Simulation summary

(1 1 1)-oriented Heusler Co<sub>2</sub>MnSn surface, Mn-terminated, with Co beneath / r²SCAN / work function: 4.14 eV
(0 0 1)-oriented tetragonal AlInLaZn<sub>2</sub> surface [I-4m2], La-terminated, with Zn beneath / r²SCAN / work function: 2.36 eV
Hf4NiP [P4/mcc], (100) surface, ending in Hf over Hf and Ni / r²SCAN / work function: 3.71 eV
Co2As [Amm2], (131) surface, ending in CoAs0.5 (out of CoAs) over 3 Co / r²SCAN / work function: 4.47 eV